DFT results

Compound, Space group, Method, Result, expt.
Cu4Ga2LaY2, C2/m, DFT (r2SCAN), imaginary part of the dielectric constant due to interband transitions at 0.5 eV 69; imaginary part of the dielectric constant due to interband transitions at 0.75 eV 60; imaginary part of the dielectric constant due to interband transitions at 1 eV 41; imaginary part of the dielectric constant due to interband transitions at 1.25 eV 31; imaginary part of the dielectric constant due to interband transitions at 1.5 eV 26; imaginary part of the dielectric constant due to interband transitions at 2 eV 13, -
La4Te3, I-43d, hybrid DFT (HSE06), theoretical band gap Eg 0.00 eV, -
Bi13La3O48Ti12, P1, r2SCAN shifted to the HSE06 gap, n(0) 2.34; high-frequency dielectric constant ε∞ 5.47; refractive index n (λ = 589 nm) 2.42; zero-frequency electronic birefringence Δn(0) 0.038; refractive-index anisotropy at 589 nm 0.046; V-number 24, "Bi3.25La0.75Ti3O12 (alloy): refractive index = 2.39 (film, at 800 nm)"
CuGa3Mg2, Pmm2, DFT (r2SCAN), imaginary part of the dielectric constant due to interband transitions at 0.5 eV 28; imaginary part of the dielectric constant due to interband transitions at 0.75 eV 35; imaginary part of the dielectric constant due to interband transitions at 1 eV 25; imaginary part of the dielectric constant due to interband transitions at 1.25 eV 13; imaginary part of the dielectric constant due to interband transitions at 1.5 eV 8.6; imaginary part of the dielectric constant due to interband transitions at 2 eV 39, -
Mg2NiPd, Fm-3m, DFT (r2SCAN), μ_Ni 0.25 μB; μ_Pd 0.05 μB, -
Ba2Sr2Mg, I4/mmm, DFT (r2SCAN), compression modulus 12 GPa, -
BiCdClSe2, C2/m, r2SCAN+rVV10, nearest-neighbour bond length d(Cd–Se) 2.69 Å; nearest-neighbour bond length d(Cd–Cl) 2.73 Å; nearest-neighbour bond length d(Bi–Se) 2.74 Å, -
Cu5GeSn, P4/mmm, DFT (r2SCAN), width of the photon-energy range with hyperbolic dispersion 0.00 eV; average interband contribution to Im(ε) in the 800–2500 nm range 14, -
Br6CeLa, P-6, r2SCAN+U, valence band edge splitting ΔEv between spin channels 0.56 eV; opposite-spin CBM relative to the overall CBM 0.89 eV, -
BaSb2Sn, I4/mcm, r2SCAN+rVV10, formation enthalpy -0.67 eV atom⁻¹, -
C12H12Cl4N2O2U, P-1, r2SCAN+rVV10, energy above hull (E_hull) 175 meV atom⁻¹; atomization energy per atom 5.00 eV atom⁻¹; ρ 2.44 g cm⁻³; formation energy E_f calculated with spin–orbit coupling (SOC) -0.542 eV atom⁻¹, -
Ba3O9SrU2, C2, r2SCAN+U, elastic constant C46 -3.0 GPa, -
O4SbSm, P21/c, DFT (r2SCAN), electric field gradient (EFG) Vzz at antimony nuclei 6.60 ×10²¹ V/m²; quadrupole asymmetry parameter for antimony 0.31; unsigned quadrupole coupling constant (QCC) of Sb 86.7 MHz; highest pure quadrupole resonance frequency of antimony 25.5 MHz, -
V6NiPt, Pm-3, DFT (r2SCAN), unscreened plasma frequency 2.45 eV; root mean square (RMS) electron velocity on the Fermi surface 1.70 ×10⁵ m/s; ρ0λ product 16.3 ×10⁻¹⁶ Ω m², -
AlIn2SbSe6, C2/c, r2SCAN+rVV10, nearest-neighbour bond length d(Al–Se) 2.38 Å; nearest-neighbour bond length d(In–Se) 2.52 Å; nearest-neighbour bond length d(Sb–Se) 2.70 Å, -
In2Pd9Te, P4/mmm, DFT (r2SCAN), real part of the relative permittivity at 633 nm -6.2; imaginary part of the relative permittivity at 633 nm 28, -
AsCCuNa2O7, P21/m, r2SCAN shifted to the HSE06 gap, theoretical energy difference ΔE (absorption onset minus band gap) 0.00 eV; absorption threshold for vertical transitions at α = 10 μm⁻¹ 2.64 eV; direct contribution to the absorption coefficient at 589 nm 0.00 per μm; maximum theoretical PV efficiency for a 0.5-micrometer-thick absorber (direct absorption only) 12.9 %, -
Al4Zn5, I4/mmm, DFT (r2SCAN), electronic DOS at the Fermi energy 0.28 per eV per atom, -
BaCsSb, P63/mmc, r2SCAN with spin–orbit coupling, valence-band spin splitting 0.00 meV; spin-splitting parameter α of the valence band 0.00 eV Å; spin-splitting energy ΔE (CB) 0.00 meV; CB spin-splitting coefficient α 0.00 eV Å, -
O24TiV15, P1, r2SCAN+U, average Bader charge of Ti 2.33 e; average Bader charge of V 1.92 e; average Bader charge of O -1.30 e, -
Co3Mg2Zn, R-3m, DFT (r2SCAN), orbital-resolved DOS at EF for Co 3d (eV⁻¹ per Co atom) 0.65; orbital-resolved DOS at EF for Zn 3d (eV⁻¹ per Zn atom) 0.010, -
CuFLiO4S, C2/c, r2SCAN shifted to the HSE06 gap, n(0) 1.64; high-frequency dielectric constant ε∞ 2.70; refractive index n (λ = 589 nm) 1.67; zero-frequency electronic birefringence Δn(0) 0.150; refractive-index anisotropy at 589 nm 0.177; V-number 38, -
C4H20N4O6P2Zn, P21/c, r2SCAN+rVV10, elastic constant C44 10.7 GPa; elastic constant C55 16.2 GPa; elastic constant C66 6.9 GPa; elastic constant C15 -0.7 GPa; elastic constant C25 4.2 GPa; elastic constant C35 1.0 GPa, -
Ba2O6PdY, Fm-3m, DFT (r2SCAN), formation enthalpy -2.39 eV atom⁻¹, -